- C49 zirconium disilicide, (021) face: the study of adsorption in HSE06 (starting from r2SCAN's structures) E_ads(H) from HSE06 -0.66 eV, E_ads(N) from HSE06 -1.03 eV, E_ads(H) − E_ads(N) (HSE06) 0.37 eV
- Ba5(BO3)3Br (P63/m, no. 176): r²SCAN V/N 18.3 A^3/atom
- ZrCu2Si2 (I4/mmm, no. 139): r2SCAN, harmonic r2SCAN frequency of the lowest optical mode at Γ (negative values denote imaginary frequencies) 150 cm-1, r2SCAN maximum zone-center phonon frequency without the nonanalytic correction 528 cm-1, softest cell-doubling zone-boundary phonon in r2SCAN (imaginary frequencies given as negative) 100 cm-1, most negative vibrational frequency with the r2SCAN meta-GGA (0 if all frequencies are real) 0 cm-1, highest lattice vibrational frequency from the r2SCAN meta-GGA 528 cm-1, r²SCAN mean phonon frequency 235 cm-1
- TaTe (P4/nmm, no. 129), (115) face: r2SCAN+rVV10 (remark: perhaps lowered by a distortion) specific surface energy 0.29 J m⁻²
- NbMnCo2 (Fm-3m, no. 225): r²SCAN average vacancy-set energy 2.11 eV
- BaMg2Si2O7 (C2/c, no. 15): HSE calculated direct gap E_g^dir 6.57 eV
- PaCo2Ga (Fm-3m): r²SCAN magnetization M 0.51 μ_B/atom
- BaLaAlTiO6 (P42/mmc, no. 131): HSE calculated direct gap E_g^dir 4.40 eV, calculated energy gap including spin-orbit interaction 4.39 eV